Computed values

An O atom (bonded to 2 In and 1 Zn at 1.85 to 2.08 Å) in amorphous InGaZnO4 (defect-free, quenched sample 4) was studied in r2SCAN with semicore states (remark: such values missed their lab check; a learned potential made the glass), where its oxygen-17 quadrupolar coupling C_Q equals 4.58 MHz.